Computed values

TASK run on Ca5Mg3Si4 (P-43m) finished: theoretical band gap = 1.30 eV
vdW-DF-cx run on HfNb3Zn4 (No. 139) finished: theoretical band gap = 0.00 eV
HISS run on MnAl2Te4 (No. 121), +3.38% [001]/[110] shear strain finished: theoretical band gap = 2.36 eV
GGA-PBEsol run on RuNiCuAl2 (I4mm), -1.2% uniaxial strain along [110] finished: theoretical band gap = 0.00 eV